Calculated properties

1. L12 Fe₃Ge (311), slab thickness = 4.3 Å: HSE (remark: doubtful: the cells may differ in a second way, such as a distortion that only some of them made, so their differences needn't come from the stated change) net spin moment 2.21 μB/atom
2. Cs₂OsCl₆ (space group Fm3̄m): PBEsol+SOC net spin moment 0.16 μB/atom
3. RuNi₃Cu₂ (112̄0) (space group P3m1), slab thickness = 6.3 Å: HISS net spin moment 0.67 μB/atom
4. MoNi₈ (100) (space group I4/mmm), slab thickness = 3.7 Å: PBEsol+SOC net spin moment 0.35 μB/atom
5. FePd2Zn (space group P4/mmm), (110) surface, 3.9 Å film: HSE net spin moment 0.93 μB/atom
6. Cu₂FeAlO₄ (112̄0) (space group P3̄m1), slab thickness = 7.0 Å: r²SCAN+rVV10 net spin moment 0.62 μB/atom
7. MnRuIrGe (space group F4̄3m): HSE net spin moment 1.05 μB/atom
8. ScTiIr, film, in (001) orientation,, thickness: approx. 8 Å, indexing: ordered cell, substitution: Y for outermost Sc: GGA-PBEsol net spin moment 0.08 μB/atom
9. CoPtPdNi (space group I4̄m2): SOGGA net spin moment 0.81 μB/atom
10. YFeB (100) (space group P4/nmm), slab thickness = 12.3 Å: HSE net spin moment 0.64 μB/atom
11. Nb₃VO₈ (space group C2/m): r²SCAN-L net spin moment 0.16 μB/atom
12. K2NiF4-type Sr₂CrO₄ (001), slab thickness = 18.8 Å: r²SCAN+rVV10 net spin moment 0.29 μB/atom
13. Fe₇Co (space group P4/mmm): rSCAN net spin moment 2.51 μB/atom
14. SmRh₂B₂C (100) (space group I4/mmm), slab thickness = 3.8 Å: r²SCAN (remark: doubtful: the cell isn't fully relaxed) net spin moment 0.89 μB/atom
15. CsCoF₃ (112̄0) (space group P6₃/mmc), slab thickness = 6.2 Å: HSE net spin moment 0.60 μB/atom
16. CoPt2Cu2 (space group R3m), (11-20) surface, 8.0 Å film: HSE net spin moment 0.53 μB/atom